First-principles data

According to PBEsol, the (112̄0) surface of Pt₃NiAl₆ (space group P3m1, trigonal) (6.2 Å film) has a surface energy of 1.65 J/m².
According to r²SCAN, the (100) surface of SrZrAg₂Ga₂ (space group Imm2, orthorhombic) (6.4 Å film) (remark: doubtful: it includes the strain energy of another functional's geometry) has a surface energy of 1.19 J/m².